Simulation summary

At the DFT (r2SCAN) level, SnCo6La12 (Im-3) shows a computed bandgap of 0.00 eV.